Simulation summary

Formula; Space group; Case; Functional; Remark; Result
gas-phase dissociative electron attachment e⁻ + AgCp → Ag⁻ + Cp; -; -; CCSD(T)//ωB97X-D3(BJ); not checked against measurements; thermochemical threshold energy at 0 K 0.30 eV
yttrium–gadolinium co-doped tetragonal HfO2 (P42/nmc), on 6.25% and 6.25% of cation sites respectively, with 3.12% of O sites vacant as compensation; -; stress-free, one quasi-random Hf28Y2Gd2O62 cell; r²SCAN; "not checked against measurements; the tetragonal cell is distorted, and is tetragonal only on average"; mean optical permittivity 4.62
layer of Br adatoms on C54-TiSi2(131) with Si/Ti termination (lattice constants a < b < c); -; 1.11 nm² cell; RPBE//rev-vdW-DF2; "not checked against measurements; the surface itself rearranges"; mean formation energy per adsorbate (10.9 per nm², against Br2(g)) -0.78 eV
gaseous MoO⁻; -; quartet, anion of: molybdenum monoxide; B2GP-PLYP-D3(BJ)//ωB97X-D3(BJ); "the doublet is spin-contaminated, so the true gap may differ much; a ground state's spin is unsure"; electronic energy of the doublet relative to the quartet 0.23 eV
bare Ir(111); -; C atom (bonded to O, and to Ir of the surface) of intact adsorbed CO, coverage 0.98 per nm²; r2SCAN on r2SCAN+rVV10 geometries; -; "Bader charge of C (ground state) 1.02 e; Bader charge of C (with the core hole, counting its charge) 0.30 e; adsorbate's gain of Bader electrons with the core hole (which overstates the charge transfer) 1.08"
hexagonal ZrB2; P6/mmm, #191; solute Ru atoms, rich limits set by the pure elements or spontaneous vacancies, ignoring other compounds; RPBE on r2SCAN geometries; "the same calculation in r2SCAN missed its lab check; may not be converged with the cell's size; this route is in doubt"; "equilibrium activation energy of diffusion by Zr vacancies, from its most stable site (Zr-rich) 9.53 eV; equilibrium activation energy of diffusion by Zr vacancies, from its most stable site (B-rich) 6.33 eV"
gas-phase reaction Al(CH3O)Cl2 → Al(HCHO)Cl2 + H; -; -; r2SCAN-D4//PBE0-D3(BJ); not checked against measurements; reaction enthalpy at 298 K 379.5 kJ/mol
β-SiC; -; tellurium at the carbon position (Te_{C}), charge +2; PBEsol; -; "distance from Te to Si (the 4 nearest Si) 2.34 Å; stretching force constant between Te and Si (the 4 nearest Si) 14.8 eV/Å²"
reduced-density amorphous InGaZnO4 (ρ = 5.24 g cm⁻³); -; "Ga atom (neighbours O at 1.82, 1.88 and 1.89 Å; H at 1.63 Å; nearest metal Zn at 3.16 Å; 1.63 Å from the defect) at an O vacancy holding one H (charge +1; as H on metal; the missing O was bonded to 2 Ga and 1 Zn; nearest metals Ga at 1.7 Å, Zn at 1.8 Å, Ga at 2.8 Å, Zn at 3.4 Å and Ga at 3.7 Å)"; LAK ΔSCF on r2SCAN geometries; "not checked against measurements; a learned potential made the glass; the structure isn't a minimum in HSE06; includes a lasting rearrangement of the glass; without the cell's charged background, about 0.2 eV higher per unit of positive charge"; core-level Ga 2p binding-energy shift (relative to its element's mean in the defect-free film) 0.18 eV
In-Ga-O in the amorphous phase (In:Ga at. ratio 1:2); -; Ga atom (bonded to 6 O at 1.89 to 2.07 Å), defect-free, quenched sample 2; LAK on r2SCAN geometries; "such values missed their lab check; a learned potential made the glass"; quadrupole coupling C_Q of ⁷¹Ga -16.2 MHz
a-SiO2 (4.1 OH/nm²); -; Al atom (bonded to 3 C, and to O of the surface) of intact adsorbed AlMe3, coverage 0.69 per nm²; r2SCAN+rVV10; "one small patch, and a learned potential made the glass; the surface is metastable, as it has a lower form; at best metastable, as a reacted form is lower"; "shortest bond length Al-C 1.96 Å; longest bond length Al-C 2.01 Å; bond length Al-O (to the surface) 1.99 Å; height above the adsorbate-free surface's top heavy atom 1.8 Å"
θ-TaN(0001), with a full layer of NH in the places of the next N versus amorphous SiO2 with 4.1 OH per nm²; -; initial uptake of HfCl4 with no inhibitor, precursor at 10 Pa; transition-state theory on optB88-vdW//r2SCAN+rVV10 (no better than guessing on published processes); "r2SCAN+rVV10 missed its lab check on sticking probabilities; first steps on ideal surfaces, not a film's selectivity; one patch of a glass that a learned potential made; the slab has a lower form; this approach missed its lab check on selectivity"; "log10 of the uptake rate on NH-covered TaN over that on SiO2 (150 °C) 0.0; log10 of the uptake rate on NH-covered TaN over that on SiO2 (250 °C) 0.0; log10 of the uptake rate on NH-covered TaN over that on SiO2 (350 °C) 0.1"